## CrAlF$_6$ (P4/mmm), 120° spiral magnetic order
PBEsol results
average distance from each atom to its closest neighbor: 1.823 angstrom

## LaIn$_2$ (Cmmm), cell parameters taken from CeIn$_2$
PBEsol results
average distance from each atom to its closest neighbor: 3.040 angstrom
La-site bond length averaged over the 14 nearest neighbours: 3.402 angstrom